When the (11-20) facet of CuPt-ordered AsGa2P in R3m (8.0 Å film) is calculated with PBEsol+D3, the ionization energy is 5.15 eV.

When the (10-10) facet of indium scandium nitride (InSc2N3) in P-3m1 (11.2 Å film) is calculated with LDA, the ionization energy is 4.13 eV.